DFT results

bare Si(100) showing the p(2×2) buckled-dimer structure, reaction HfCl3* → HfCl2* + Cl* (further dissociation; following HfCl4 → HfCl3* + Cl*; the grafted Hf is bonded to two Si of the surface), lateral cell area of 1.18 nm² by r²SCAN+rVV10 → zero-point vibrational contribution to the energy of reaction 0.02 eV